Computed values

PW91 gives CoPt2NiSi4 in Pm a calculated band gap of 0.00 eV.
DFT (r2SCAN) predicts that the (010) surface of wolframite-type MgWO4 in P2/c (5.8 Å film) has a surface energy of 0.64 J/m2.